G₀W₀@r2SCAN (with r2SCAN's spin-orbit coupling added) run on NaSr2SbO (space group Pmma) finished: calculated least direct gap by G0W0 with spin-orbit coupling = 2.11 eV, calculated excess of the least direct gap over the band gap by G0W0 with spin-orbit coupling = 0.00 eV
G₀W₀@r2SCAN (with r2SCAN's spin-orbit coupling added) run on zinc hydroxide fluoride (space group Pnma) finished: calculated least direct gap by G0W0 with spin-orbit coupling = 6.22 eV, calculated excess of the least direct gap over the band gap by G0W0 with spin-orbit coupling = 0.00 eV
G₀W₀@r2SCAN (with r2SCAN's spin-orbit coupling added) run on α-NaFeO2-type potassium bismuth disulfide finished: calculated least direct gap by G0W0 with spin-orbit coupling = 2.05 eV, calculated excess of the least direct gap over the band gap by G0W0 with spin-orbit coupling = 0.34 eV
G₀W₀@r2SCAN (with r2SCAN's spin-orbit coupling added) run on NaBi3O4Br2 (space group Amm2) finished: calculated least direct gap by G0W0 with spin-orbit coupling = 3.75 eV, calculated excess of the least direct gap over the band gap by G0W0 with spin-orbit coupling = 0.47 eV
G₀W₀@r2SCAN (with r2SCAN's spin-orbit coupling added) run on Br2KO4Sb3 (space group Amm2) finished: calculated least direct gap by G0W0 with spin-orbit coupling = 3.59 eV, calculated excess of the least direct gap over the band gap by G0W0 with spin-orbit coupling = 0.41 eV
G₀W₀@r2SCAN (with r2SCAN's spin-orbit coupling added) run on As2Li8Te (space group Immm) finished: calculated least direct gap by G0W0 with spin-orbit coupling = 2.54 eV, calculated excess of the least direct gap over the band gap by G0W0 with spin-orbit coupling = 0.24 eV
G₀W₀@r2SCAN (with r2SCAN's spin-orbit coupling added) run on Cl3Cs (space group R-3m) finished: calculated least direct gap by G0W0 with spin-orbit coupling = 5.45 eV, calculated excess of the least direct gap over the band gap by G0W0 with spin-orbit coupling = 0.12 eV
G₀W₀@r2SCAN (with r2SCAN's spin-orbit coupling added) run on Br2CdGa2Ge2Te2 (space group R-3m) finished: calculated least direct gap by G0W0 with spin-orbit coupling = 1.46 eV, calculated excess of the least direct gap over the band gap by G0W0 with spin-orbit coupling = 0.00 eV
G₀W₀@r2SCAN (with r2SCAN's spin-orbit coupling added) run on α-silver aluminium oxide finished: calculated least direct gap by G0W0 with spin-orbit coupling = 4.14 eV, calculated excess of the least direct gap over the band gap by G0W0 with spin-orbit coupling = 1.18 eV
G₀W₀@r2SCAN (with r2SCAN's spin-orbit coupling added) run on BaPb2S3 (space group Immm) finished: calculated least direct gap by G0W0 with spin-orbit coupling = 1.81 eV, calculated excess of the least direct gap over the band gap by G0W0 with spin-orbit coupling = 0.03 eV
G₀W₀@r2SCAN (with r2SCAN's spin-orbit coupling added) run on RuCd2H6 (space group R-3) finished: calculated least direct gap by G0W0 with spin-orbit coupling = 3.98 eV, calculated excess of the least direct gap over the band gap by G0W0 with spin-orbit coupling = 0.20 eV
G₀W₀@r2SCAN (with r2SCAN's spin-orbit coupling added) run on GaGeTe (space group R-3m) finished: calculated least direct gap by G0W0 with spin-orbit coupling = 1.03 eV, calculated excess of the least direct gap over the band gap by G0W0 with spin-orbit coupling = 0.00 eV
G₀W₀@r2SCAN (with r2SCAN's spin-orbit coupling added) run on Ba3Ti3O6(BO3)2 (space group P-62m) finished: calculated least direct gap by G0W0 with spin-orbit coupling = 4.69 eV, calculated excess of the least direct gap over the band gap by G0W0 with spin-orbit coupling = 0.56 eV
G₀W₀@r2SCAN (with r2SCAN's spin-orbit coupling added) run on thallium bismuth disulfide (space group R-3m) finished: calculated least direct gap by G0W0 with spin-orbit coupling = 0.51 eV, calculated excess of the least direct gap over the band gap by G0W0 with spin-orbit coupling = 0.00 eV
G₀W₀@r2SCAN (without spin-orbit coupling, for such light atoms) run on matlockite-type calcium hydride chloride finished: calculated least direct gap by G0W0 with spin-orbit coupling = 6.40 eV, calculated excess of the least direct gap over the band gap by G0W0 with spin-orbit coupling = 0.00 eV
G₀W₀@r2SCAN (with r2SCAN's spin-orbit coupling added) run on Li2Na2P2Sr (space group R-3m) finished: calculated least direct gap by G0W0 with spin-orbit coupling = 2.39 eV, calculated excess of the least direct gap over the band gap by G0W0 with spin-orbit coupling = 0.14 eV